Within DFT-LDA, h-BN (+1.5% isotropic strain within the (0001) plane) is found to have an energy relative to the unstrained cell of 13.19 meV/atom and a mean in-plane stress, positive in tension of 15.47 GPa.
Within PET-OMat-S (machine-learned potential), B2 DyZn (remark: without LO-TO splitting) is found to have a highest zone-center phonon frequency of 124 cm⁻¹.
Within rev-vdW-DF2, BP in Fmm2 is found to have a density of 2.118 g/cm³, a mean distance to the nearest neighbour of 1.852 Å, a lattice constant a of 3.214 Å, a lattice constant b of 7.346 Å, a lattice constant c of 5.552 Å and a mean distance from the P site to its 3 nearest neighbours of 1.853 Å. In experiments on BP (cubic, F-43m), the density is 2.97 g/cm³ (theoretical density).
marcasite-type OsSb2 (ε_[100] = -2%, uniaxial) was studied in r²SCAN (remark: without LO-TO splitting), where its highest zone-center phonon frequency equals 237 cm⁻¹.
Na4TeO5 in P-1 (-2.4% biaxial strain in the (100) plane) was studied in PBE0@PBE, where its calculated band gap equals 4.48 eV.
InS in P63/mmc (NiAs-type before relaxation) was studied in rev-vdW-DF2, where its density of states at the Fermi level equals 0.316 states/eV per atom and its mean Fermi velocity equals 7.341 10⁵ m/s.
BaAgAs in P63/mmc (+3% isotropic strain within the (10-10) plane) was studied in HSEsol, where its calculated smallest direct gap equals 0.267 eV.
Within AM05, Nb3WSi2 in C2 is found to have a volume of 15.5 Å³ per atom.